RPBE gives Ru-site Al at the commensurate RuAl(110)/3C-SiC(111) heterointerface, Si-terminated on the SiC side (antisite areal density 1/1.64 nm⁻², 13:20 coincidence-site supercell, twisted by 16.1°, with 0.8% and -1.3% strain on SiC) (remark: the same calculation in r2SCAN missed its lab check; an idealized interface, with no sites tried inside the SiC; includes a transfer of charge that parted faces wouldn't have) a per-antisite change in the ideal work of separation (Rice–Wang), SiC fracture surface, negative if embrittling of 0.20 eV.